Relaxed structures from a DFT study of the ligand transfer F* + SiBr4 → Br* + SiFBr3, which hands Br to a top Hf atom (originally bonded to 6 F) on amorphous HfF4

They can include metastable forms and reference structures, such as a clean host or a free molecule. Learned potentials proposed many of the starting structures, and made any amorphous part.

A slab (Br4F84Hf21Si), relaxed in r2SCAN+rVV10 with the first 41 atoms held:
110
Lattice="11.8 0 0 0 11.8 0 0 0 27.5" pbc="T T F"
F 5.717 9.584 6
F 1.492 7.548 6.907
F 9.397 2.659 7.144
F 1.214 11.111 7.293
F 5.964 4.958 7.647
F 2.848 3.16 7.697
F 9.274 11.02 7.718
F 5.382 11.571 7.737
F 3.58 6.214 7.822
F 3.494 8.928 7.803
Hf 5.394 9.531 7.841
F 5.854 7.575 8.051
F 11.416 1.073 8.326
F 5.754 2.096 8.572
F 0.294 3.442 8.555
F 7.288 9.639 8.612
F 8.407 6.707 8.658
Hf 2.073 7.484 8.687
Hf 10.201 2.698 8.822
F 10.072 4.825 8.817
F 11.653 7.276 8.796
F 3.118 0.094 8.944
F 1.584 5.478 9.087
Hf 5.205 5.897 9.073
Hf 1.021 11.507 9.11
F 1.482 9.423 9.271
Hf 2.189 3.504 9.42
Hf 8.826 10.73 9.517
Hf 5.036 0.693 9.615
F 9.318 0.978 9.594
F 9.474 8.8 9.646
Hf 9.971 6.732 9.745
F 4.931 10.3 9.732
F 11.016 10.793 9.744
F 8.427 3.249 9.844
F 3.878 7.447 9.807
F 1.375 1.622 9.867
F 7.02 11.754 9.894
F 3.743 4.77 10.005
F 3.712 2.307 10.123
F 6.196 4.356 10.172
F 6.264 6.863 10.534
F 10.858 2.747 10.872
F 1.655 7.356 10.858
F 10.881 5.302 10.996
F 1.702 11.212 11.121
F 6.034 1.941 11.172
F 1.31 3.741 11.303
F 8.662 6.69 11.326
F 11.07 7.731 11.273
F 4.13 0.244 11.476
F 7.33 8.965 11.542
Hf 7.357 3.419 11.553
F 9.016 11.052 11.591
F 8.421 1.665 12.028
F 11.297 0.343 12.125
F 9.165 4.088 12.263
F 6.898 5.211 12.377
Hf 11.371 3.965 12.47
Hf 6.946 7.331 12.485
F 2.276 9.222 12.499
F 4.912 7.188 12.64
Hf 0.803 7.741 12.648
F 0.72 5.674 12.698
Hf 2.846 11.157 12.782
F 11.5 9.485 12.868
F 4.604 10.122 12.888
Hf 9.682 0.48 13.119
F 2.389 1.361 13.081
F 4.214 4.486 13.31
F 10.577 2.348 13.441
F 6.8 2.978 13.51
F 2.51 6.914 13.579
F 10.951 7.146 13.73
F 4.639 1.538 13.813
F 1.176 3.402 13.751
F 8.48 7.168 13.822
F 6.626 8.862 13.98
F 9.458 10.432 14.011
F 1.221 11.047 14.026
F 6.556 11.557 14.01
F 10.664 4.796 14.22
Hf 3.123 2.92 14.337
F 6.178 6.323 14.446
Hf 4.192 6.295 14.527
F 8.395 1.254 14.621
F 0.963 8.529 14.683
F 10.915 0.258 14.812
F 4.191 8.404 14.848
F 3.521 11.043 14.786
Hf 11.385 10.04 14.93
Hf 5.352 10.12 14.919
Hf 6.402 1.681 15.064
F 2.839 4.769 15.205
Hf 9.812 6.382 15.274
F 4.949 3.139 15.476
F 8.485 5.042 15.548
F 10.207 8.499 15.623
F 2.539 1.995 15.849
F 5.462 0.178 16.061
F 4.388 6.364 16.4
F 5.852 9.483 16.626
F 7.124 2.253 16.695
F 11.059 6.107 16.661
F 0.276 10.346 16.651
Br 8.754 10.904 17.199
Br 7.885 7.3 17.273
Si 8.624 9.078 18.435
Br 10.594 8.597 19.212
Br 7.157 9.397 20.01

A slab (Br4F84Hf21Si), relaxed in r2SCAN+rVV10 with the first 41 atoms held:
110
Lattice="11.8 0 0 0 11.8 0 0 0 27.5" pbc="T T F"
F 5.717 9.584 6
F 1.492 7.548 6.907
F 9.397 2.659 7.144
F 1.214 11.111 7.293
F 5.964 4.958 7.647
F 2.848 3.16 7.697
F 9.274 11.02 7.718
F 5.382 11.571 7.737
F 3.58 6.214 7.822
F 3.494 8.928 7.803
Hf 5.394 9.531 7.841
F 5.854 7.575 8.051
F 11.416 1.073 8.326
F 5.754 2.096 8.572
F 0.294 3.442 8.555
F 7.288 9.639 8.612
F 8.407 6.707 8.658
Hf 2.073 7.484 8.687
Hf 10.201 2.698 8.822
F 10.072 4.825 8.817
F 11.653 7.276 8.796
F 3.118 0.094 8.944
F 1.584 5.478 9.087
Hf 5.205 5.897 9.073
Hf 1.021 11.507 9.11
F 1.482 9.423 9.271
Hf 2.189 3.504 9.42
Hf 8.826 10.73 9.517
Hf 5.036 0.693 9.615
F 9.318 0.978 9.594
F 9.474 8.8 9.646
Hf 9.971 6.732 9.745
F 4.931 10.3 9.732
F 11.016 10.793 9.744
F 8.427 3.249 9.844
F 3.878 7.447 9.807
F 1.375 1.622 9.867
F 7.02 11.754 9.894
F 3.743 4.77 10.005
F 3.712 2.307 10.123
F 6.196 4.356 10.172
F 6.271 6.847 10.538
F 10.865 2.779 10.871
F 1.66 7.322 10.866
F 10.913 5.335 10.999
F 1.726 11.214 11.13
F 6.023 1.928 11.166
F 11.092 7.783 11.232
F 1.293 3.807 11.308
F 8.684 6.657 11.335
F 4.153 0.239 11.477
Hf 7.343 3.403 11.541
F 7.385 8.909 11.539
F 9.018 11.036 11.598
F 8.416 1.655 12.006
F 11.281 0.408 12.078
F 9.15 4.092 12.215
F 6.877 5.179 12.381
Hf 11.335 3.987 12.482
Hf 6.969 7.286 12.497
F 2.306 9.223 12.496
Hf 0.798 7.777 12.63
F 4.938 7.167 12.655
F 0.619 5.713 12.837
F 11.567 9.577 12.836
Hf 2.891 11.149 12.793
F 4.643 10.098 12.874
F 2.375 1.358 13.045
Hf 9.681 0.482 13.105
F 4.176 4.451 13.295
F 10.523 2.381 13.443
F 6.775 2.956 13.496
F 2.516 6.927 13.543
F 10.853 7.342 13.633
F 4.615 1.488 13.809
F 1.108 3.383 13.752
F 8.453 6.949 13.872
F 6.684 8.808 13.941
F 9.482 10.436 14.04
F 6.568 11.532 13.975
F 1.286 11.046 14.065
F 10.438 4.851 14.208
Hf 3.087 2.892 14.323
F 6.133 6.226 14.486
Hf 4.161 6.264 14.532
F 8.378 1.256 14.578
F 10.977 0.281 14.739
F 0.942 8.521 14.678
F 3.585 11.007 14.79
F 4.248 8.388 14.872
Hf 5.425 10.073 14.91
Hf 11.415 10.073 14.923
Hf 6.383 1.652 15.046
F 2.788 4.735 15.176
Hf 9.969 6.521 15.318
F 4.897 3.094 15.458
F 10.184 8.552 15.716
F 2.483 1.954 15.82
F 5.517 0.134 16.071
F 11.542 6.194 16.305
F 4.252 6.357 16.404
F 8.602 5.954 16.479
F 6.206 9.451 16.506
F 7.122 2.373 16.608
F 0.305 10.391 16.636
Br 10.614 2.67 16.946
Br 8.903 11.284 17.35
Si 9.891 1.189 18.395
Br 11.583 0.4 19.525
Br 8.427 2.093 19.737

A slab (Br4F84Hf21Si), relaxed in r2SCAN+rVV10 with the first 41 atoms held:
110
Lattice="11.8 0 0 0 11.8 0 0 0 27.5" pbc="T T F"
F 5.717 9.584 6
F 1.492 7.548 6.907
F 9.397 2.659 7.144
F 1.214 11.111 7.293
F 5.964 4.958 7.647
F 2.848 3.16 7.697
F 9.274 11.02 7.718
F 5.382 11.571 7.737
F 3.58 6.214 7.822
F 3.494 8.928 7.803
Hf 5.394 9.531 7.841
F 5.854 7.575 8.051
F 11.416 1.073 8.326
F 5.754 2.096 8.572
F 0.294 3.442 8.555
F 7.288 9.639 8.612
F 8.407 6.707 8.658
Hf 2.073 7.484 8.687
Hf 10.201 2.698 8.822
F 10.072 4.825 8.817
F 11.653 7.276 8.796
F 3.118 0.094 8.944
F 1.584 5.478 9.087
Hf 5.205 5.897 9.073
Hf 1.021 11.507 9.11
F 1.482 9.423 9.271
Hf 2.189 3.504 9.42
Hf 8.826 10.73 9.517
Hf 5.036 0.693 9.615
F 9.318 0.978 9.594
F 9.474 8.8 9.646
Hf 9.971 6.732 9.745
F 4.931 10.3 9.732
F 11.016 10.793 9.744
F 8.427 3.249 9.844
F 3.878 7.447 9.807
F 1.375 1.622 9.867
F 7.02 11.754 9.894
F 3.743 4.77 10.005
F 3.712 2.307 10.123
F 6.196 4.356 10.172
F 6.27 6.862 10.519
F 10.862 2.75 10.872
F 1.656 7.361 10.863
F 10.9 5.307 10.993
F 1.7 11.217 11.126
F 6.038 1.946 11.173
F 1.318 3.744 11.306
F 8.67 6.671 11.324
F 11.07 7.733 11.272
F 4.124 0.253 11.481
F 7.365 8.952 11.463
Hf 7.359 3.428 11.553
F 9.02 11.059 11.598
F 8.421 1.674 12.034
F 11.298 0.344 12.14
F 9.169 4.098 12.252
F 6.893 5.222 12.375
Hf 11.376 3.971 12.47
Hf 6.951 7.344 12.453
F 2.265 9.229 12.509
F 4.914 7.199 12.627
F 0.737 5.681 12.708
Hf 0.799 7.745 12.652
Hf 2.842 11.163 12.791
F 11.49 9.49 12.864
F 4.597 10.119 12.865
Hf 9.678 0.491 13.126
F 2.387 1.361 13.103
F 4.226 4.503 13.318
F 10.575 2.357 13.442
F 6.81 2.999 13.513
F 2.521 6.95 13.601
F 10.941 7.152 13.724
F 4.643 1.572 13.816
F 1.175 3.407 13.754
F 8.475 7.197 13.807
F 6.646 8.907 13.86
F 6.551 11.608 13.944
F 9.433 10.452 14.045
F 1.233 11.03 14.063
F 10.665 4.808 14.206
Hf 3.123 2.938 14.345
F 6.189 6.369 14.442
Hf 4.205 6.311 14.525
F 8.395 1.267 14.633
F 0.939 8.528 14.699
F 10.918 0.259 14.811
F 3.561 11.063 14.779
F 4.255 8.432 14.882
Hf 11.362 10.034 14.926
Hf 5.41 10.143 14.87
Hf 6.407 1.71 15.065
F 2.838 4.787 15.2
Hf 9.784 6.391 15.256
F 4.951 3.162 15.486
F 8.47 5.033 15.469
F 10.139 8.519 15.595
F 2.548 2.016 15.862
F 5.51 0.171 16.048
F 4.38 6.374 16.399
F 6.233 9.504 16.446
F 11.079 6.102 16.603
F 7.121 2.284 16.7
F 0.106 10.338 16.698
Br 8.077 7.3 17.514
Br 9.227 4.084 18.685
Si 8.996 6.171 19.242
Br 10.887 7.12 19.757
Br 7.558 6.39 20.873
